{"formula": "rutile germanium(IV) oxide", "case": "complex of a vacant germanium site and a substitutional arsenic impurity at the germanium site, charge -2, spin 1/2, about C1 symmetry, nucleus: O with 2 Ge at 1.77 Å, 2.79 Å from the atom with the most spin", "xc": "DD-PBE0 on HSE06 geometries", "isotropic ¹⁷O hyperfine constant A_iso [MHz]": -7.50, "electron–nuclear dipolar coupling constant T for ¹⁷O (A∥ = A_iso + 2T) [MHz]": -3.27, "Voronoi spin population of the atom [electrons]": 0.017}
{"formula": "monoclinic zirconium(IV) oxide", "sg": "P21/c", "case": "substitutional lithium impurity at the zirconium site, charge -2, spin 1/2, about C1 symmetry, nucleus: O with 2 Zr at 2.17 to 2.23 Å and 1 Li at 2.18 Å, with the most spin", "xc": "PBEsol on HSE06 geometries", "remark": "this charge is never the stable one", "isotropic ¹⁷O hyperfine constant A_iso [MHz]": -21.6, "electron–nuclear dipolar coupling constant T for ¹⁷O (A∥ = A_iso + 2T) [MHz]": -97.8, "¹⁷O nuclear quadrupole coupling e²Qq/h [MHz]": -11.3, "Voronoi spin population of the atom [electrons]": 0.681}
{"formula": "alpha-Al2O3", "sg": "R-3c", "case": "Ir on Al's site, charge -2, spin 1, about C3 symmetry, nucleus: O with 4 Al at 1.80 to 2.08 Å, 4.25 Å from the atom with the most spin, mean of 3 alike", "xc": "hybrid DFT (HSE06)", "remark": "this charge is never the stable one", "isotropic ¹⁷O hyperfine constant A_iso [MHz]": -2.24, "electron–nuclear dipolar coupling constant T for ¹⁷O (A∥ = A_iso + 2T) [MHz]": -0.28, "¹⁷O nuclear quadrupole coupling e²Qq/h [MHz]": -2.25, "electric field gradient asymmetry parameter": 0.87, "Voronoi spin population of the atom [electrons]": 0.003, "Np↑ − Np↓ in the atom's PAW sphere [electrons]": 0.002}
{"formula": "ordered Hf0.5Zr0.5O2", "sg": "Pc", "case": "complex of a substitutional tungsten impurity at the hafnium site and a substitutional carbon impurity at the oxygen site, polar orthorhombic phase, Hf and Zr in alternate (001) planes, charge +1, spin 1/2, on the O site with 2 Hf and 1 Zr at a mean 2.11 Å, about C1 symmetry, nucleus: O with 2 Hf at 2.03 to 2.17 Å and 1 Zr at 2.15 Å, 2.7 Å from the atom with the most spin", "xc": "hybrid DFT (HSE06)", "remark": "this charge is never the stable one", "isotropic ¹⁷O hyperfine constant A_iso [MHz]": -9.45, "electron–nuclear dipolar coupling constant T for ¹⁷O (A∥ = A_iso + 2T) [MHz]": -3.88, "¹⁷O nuclear quadrupole coupling e²Qq/h [MHz]": 1.81, "electric field gradient asymmetry parameter": 0.36, "Voronoi spin population of the atom [electrons]": 0.023, "Ns↑ − Ns↓ in the atom's PAW sphere [electrons]": 0.001}
{"formula": "monoclinic HfO2", "sg": "P21/c", "case": "La on Hf's site next to Sc on Hf's site, charge -1, spin 1/2, about C1 symmetry, nucleus: O with 3 Hf at 2.04 to 2.13 Å, 4.88 Å from the atom with the most spin", "xc": "PBEsol on HSE06 geometries", "remark": "this charge is never the stable one", "isotropic ¹⁷O hyperfine constant A_iso [MHz]": -2.30, "electron–nuclear dipolar coupling constant T for ¹⁷O (A∥ = A_iso + 2T) [MHz]": -4.15, "¹⁷O nuclear quadrupole coupling e²Qq/h [MHz]": 0.52, "Voronoi spin population of the atom [electrons]": 0.025}
{"formula": "cubic Y2O3", "sg": "Ia-3", "case": "Al on Y's site next to Ca on Y's site, charge 0, spin 1/2, on the Y site with 6 O at a mean 2.28 Å and the Y site with 6 O at a mean 2.28 Å, about C1 symmetry, nucleus: O with 4 Y at 2.23 to 2.35 Å, 2.81 Å from the atom with the most spin", "xc": "r²SCAN on HSE06 geometries", "remark": "a lower, rearranged state exists; in a test radical the isotropic part was over 25% off the all-electron value", "isotropic ¹⁷O hyperfine constant A_iso [MHz]": -13.2, "electron–nuclear dipolar coupling constant T for ¹⁷O (A∥ = A_iso + 2T) [MHz]": -10.3}
{"formula": "B4 zinc monoxide", "case": "complex of a substitutional magnesium impurity at the zinc site and a substitutional silver impurity at the zinc site, charge 0, spin 1/2, about C1 symmetry, nucleus: O with 3 Zn at 1.94 to 1.99 Å and 1 Ag at 2.08 Å, 2.08 Å from the atom with the most spin", "xc": "r²SCAN on HSE06 geometries", "remark": "in a test radical the isotropic part was over 25% off the all-electron value", "isotropic ¹⁷O hyperfine constant A_iso [MHz]": -28.6, "electron–nuclear dipolar coupling constant T for ¹⁷O (A∥ = A_iso + 2T) [MHz]": -25.5}
{"formula": "antiferrodistortive strontium titanium trioxide", "case": "substitutional rhodium impurity at the titanium site, charge 0, spin 1/2, about C1 symmetry, nucleus: O with 1 Rh at 1.93 Å, 1 Ti at 2.02 Å and 3 Sr at 2.65 to 2.75 Å, 1.93 Å from the atom with the most spin", "xc": "r²SCAN on HSE06 geometries", "remark": "some of the distortion may be the host's own; in a test radical the isotropic part was over 25% off the all-electron value", "isotropic ¹⁷O hyperfine constant A_iso [MHz]": -13.3, "electron–nuclear dipolar coupling constant T for ¹⁷O (A∥ = A_iso + 2T) [MHz]": -17.8}
{"formula": "magnesium monoxide (MgO)", "sg": "Fm-3m", "case": "substitutional rhodium impurity at the magnesium site, charge 0, spin 1/2, about D4h symmetry, nucleus: O with 5 Mg at 1.98 to 2.09 Å and 1 Rh at 2.28 Å, 2.28 Å from the atom with the most spin, mean of 2 alike", "xc": "DD-PBE0 on HSE06 geometries", "isotropic ¹⁷O hyperfine constant A_iso [MHz]": -78.3, "electron–nuclear dipolar coupling constant T for ¹⁷O (A∥ = A_iso + 2T) [MHz]": -14.8, "¹⁷O nuclear quadrupole coupling e²Qq/h [MHz]": -1.00, "Voronoi spin population of the atom [electrons]": 0.088}
{"formula": "beta-gallium sesquioxide", "case": "complex of a substitutional sulfur impurity at the oxygen site and a substitutional iron impurity at the gallium site, charge +2, spin 5/2, on the O site with 3 Ga at a mean 1.91 Å and the Ga site with 6 O at a mean 2.00 Å, about C1 symmetry, nucleus: O with 3 Ga at 1.88 to 2.11 Å and 1 Fe at 1.95 Å, 1.95 Å from the atom with the most spin", "xc": "PBEsol on HSE06 geometries", "isotropic ¹⁷O hyperfine constant A_iso [MHz]": -10.1, "electron–nuclear dipolar coupling constant T for ¹⁷O (A∥ = A_iso + 2T) [MHz]": -3.32, "¹⁷O nuclear quadrupole coupling e²Qq/h [MHz]": -2.43, "Voronoi spin population of the atom [electrons]": 0.164}
{"formula": "rutile (titanium(IV) oxide)", "case": "substitutional osmium impurity at the titanium site, charge 0, spin 1, about D2h symmetry, nucleus: O with 3 Ti at 1.90 to 1.99 Å, 5.39 Å from the atom with the most spin, mean of 4 alike", "xc": "DD-PBE0 on HSE06 geometries", "isotropic ¹⁷O hyperfine constant A_iso [MHz]": -0.30, "electron–nuclear dipolar coupling constant T for ¹⁷O (A∥ = A_iso + 2T) [MHz]": -0.26, "Voronoi spin population of the atom [electrons]": 0.003}
{"formula": "A-type lanthanum sesquioxide", "case": "substitutional iron impurity at the lanthanum site, charge +2, spin 7/2, about Cs symmetry, nucleus: O with 1 Fe at 1.91 Å and 3 La at 2.36 to 2.43 Å, 1.91 Å from the atom with the most spin", "xc": "hybrid DFT (HSE06)", "isotropic ¹⁷O hyperfine constant A_iso [MHz]": -8.68, "electron–nuclear dipolar coupling constant T for ¹⁷O (A∥ = A_iso + 2T) [MHz]": -1.91, "¹⁷O nuclear quadrupole coupling e²Qq/h [MHz]": -1.95, "electric field gradient asymmetry parameter": 0.05, "Voronoi spin population of the atom [electrons]": 0.190, "Ns↑ − Ns↓ in the atom's PAW sphere [electrons]": 0.008}